Calculated properties

Formula & Space group & System & Functional & Specific surface energy [J m-2] \\
\hline
thallium tetrachlorozincate & No. 62 & (001) facet & r²SCAN+rVV10 & 0.2 \\